Simulation summary

Within DFT (r2SCAN), vanadium pentoxide (space group Ama2) is found to have a ρ of 3.32 g/cc, a decomposition energy ΔEd (compound minus competing phases) of 12 meV per atom and a cohesive energy (E_coh) of 5.83 eV per atom. As measured, V2O5 (Pmmn) has a density of 3.357 g/cm³ and a cohesive energy of 5.6292 eV per atom (0 K). Within DFT (r2SCAN), Hf₁₂O₂₃ (space group C2) is found to have a magnetic moment per atom of 0.0 Bohr magnetons per atom. KIn3Cl4 (space group R3m) was studied in G0W0 with spin-orbit coupling, where its calculated Eg equals 2.9 eV. a Ba₂Pd₃PtTl₂In₂(102) slab (space group P-4m2) was studied in DFT (r2SCAN), where its specific surface energy equals 0.8 J/m2. LiNiSn (space group Pmmn) was studied in DFT (r2SCAN), where its magnetic moment per atom equals 0.0 Bohr magnetons per atom. Ca₂CuCl₅ (space group P-1) was studied in r2SCAN+rVV10, where its magnetic moment per atom equals 0.0 Bohr magnetons per atom. Within r2SCAN+rVV10, the (111) surface of SnCl4 (space group P21/c) is found to have a specific surface energy of 0.1 J/m2. Within r2SCAN+rVV10, CsLaTi₂O₆ (space group Pm-3m) is found to have a V/N of 12 Å3/atom. Within RPBE, an Ag₂Rh₂O₇(111) slab (space group Fd-3m) (slab: large) is found to have an adsorption energy of OH calculated with the RPBE functional of 1.11 eV, an adsorption energy of OOH calculated with the RPBE functional of 4.00 eV and a RPBE adsorption energy difference (OH minus OOH) of -2.89 eV. RbZn₄As₃ (space group P4/mmm) was studied in r2SCAN+rVV10, where its formation energy from the elements equals -0.4 eV per atom. Zr₃CuBe₅ (space group P-62m) was studied in MS2, where its magnetic moment per atom equals 0.0 Bohr magnetons per atom. Within DFT (r2SCAN), Ta₄SbSe (space group Pmma) is found to have a ρ of 12.31 g/cc, a decomposition energy ΔEd (compound minus competing phases) of 31 meV per atom, a cohesive energy (E_coh) of 6.48 eV per atom and a total DOS at the Fermi energy of 0.33 per eV per atom.